HgMg3S3Se in P3m1, on the lattice of HgCd3S3Se | SevenNet-0 (machine-learned potential) | bulk modulus: 34 GPa
cubic KPbCl<sub>3</sub> | PET-OMAD-S (machine-learned potential) | bulk modulus: 25 GPa
ruthenium in Fm-3m | PBEsol | bulk modulus: 338 GPa; vs experiment: Ru (hexagonal, P63/mmc): bulk modulus 321 GPa
CdZn<sub>5</sub>Se<sub>6</sub> in P3m1, constrained to the CdZn<sub>5</sub>S<sub>6</sub> lattice | Stillinger-Weber (force field) | bulk modulus: 154 GPa
Ag<sub>5</sub>CuSn<sub>6</sub> in P-3m1 | PBEsol | bulk modulus: 77 GPa
YAgF4 in R-3m | SevenNet-0 (machine-learned potential) | bulk modulus: 65 GPa
Al<sub>4</sub>Se<sub>3</sub>S in P3m1 | PET-OMAD-S+D3(BJ) (machine-learned potential) | bulk modulus: 38 GPa
Sr3Mn2O8 in R-3m | PET-OMat-S (machine-learned potential) | bulk modulus: 78 GPa
WNbAl<sub>6</sub> in C2/m | PET-OMat-S (machine-learned potential) | bulk modulus: 133 GPa
Ta<sub>3</sub>B<sub>2</sub>Si in P-3m1 | PET-OMAD-S (machine-learned potential) | bulk modulus: 191 GPa
In5AlP6 in P-4m2 | GFN1-xTB (tight binding) | bulk modulus: 69 GPa
cubic barium titanate, Pmmm initial structure | rigid-ion Morse (force field) | bulk modulus: 163 GPa; vs experiment: bulk modulus 200 GPa (cubic perovskite)